With HSE06 ΔSCF on r2SCAN+rVV10 geometries, we obtain for a C atom (in C10H25HfN2O; bonded to 3 H and N; C-N 1.45 Å) of the adsorbed product of the step O-Hf(NEtMe)3* + tBuOH → O-Hf(NEtMe)2(OtBu)* + HNEtMe (earlier: Hf(NEtMe)4 binds at O-H and loses NEtMe as HNEtMe) on OH-terminated α-cristobalite SiO₂(101) bearing 4.9 single Si–OH groups per square nanometer (coverage = 0.61/nm2) (remark: its lab check passed, but had no case like this; the product may have lower forms) a binding energy E_b of the carbon 1s level with respect to the vacuum level of the surface without adsorbates (calibrated to one measured line) of 290.95 eV.